DFT results

According to PBEsol, ordered In$_{0.5}$Sc$_{0.5}$N [P$\bar{3}$m1] has an arithmetic mean of the Voigt and Reuss shear moduli of 61.38 GPa, a Hill Young's modulus E$_H$ of 162.8 GPa, an elastic modulus C$_{11}$ of 222.3 GPa, an elastic modulus C$_{12}$ of 152.9 GPa and an elastic modulus C$_{13}$ of 104.1 GPa. At the PET-MAD-S 1.6 (machine-learned potential) level, HgCd$_2$SnS$_4$ [Cmmm] shows an arithmetic mean of the Voigt and Reuss shear moduli of 20.33 GPa, a Hill Young's modulus E$_H$ of 55.07 GPa, a Poisson's ratio (Hill) of 0.355, a v$_L$ (polycrystal) of 3.706 km s⁻¹, a polycrystalline shear wave velocity of 1.758 km s⁻¹ and a Debye temperature from elastic constants of 212.7 K. According to PET-OMat-S (machine-learned potential), alpha-IrSn$_4$ has an arithmetic mean of the Voigt and Reuss shear moduli of 31.58 GPa, a Hill Young's modulus E$_H$ of 82.64 GPa, an elastic modulus C$_{11}$ of 104.9 GPa, an elastic modulus C$_{12}$ of 52.48 GPa, an elastic modulus C$_{13}$ of 52.11 GPa and an elastic modulus C$_{33}$ of 125.4 GPa. At the MACE-MPA-0 (machine-learned potential) level, CaPb2Te3 [Immm] shows an arithmetic mean of the Voigt and Reuss shear moduli of 21.52 GPa, a Hill Young's modulus E$_H$ of 54.05 GPa, a Poisson's ratio (Hill) of 0.256, a v$_L$ (polycrystal) of 3.137 km s⁻¹, a polycrystalline shear wave velocity of 1.798 km s⁻¹ and a Debye temperature from elastic constants of 182.1 K.